Calculated properties

We ran DFT (PBEsol) on Ga7N3SbAs3 (space group R3) and found that its alloy formation enthalpy from the R3 parent compounds Ga7N3As4 and Ga7N3Sb4 is 14.56 meV per atom.